crystal; system; method; remark; quadrupole coupling C_Q of ¹⁷O [MHz]
low-density amorphous InGaZnO4 (5.53 g/cm³); "O atom (bonded to 1 Ga and 2 Zn; 3.84 Å from the defect) at an O vacancy holding two H (charge +2; as one H on metal and a hydroxyl; the missing O was bonded to 2 In and 1 Zn; nearest metals In at 2.1 Å, In at 2.1 Å, Zn at 2.6 Å, Zn at 3.6 Å and Zn at 3.6 Å)"; LAK on r2SCAN geometries; "such values missed their lab check; a learned potential made the glass"; 4.20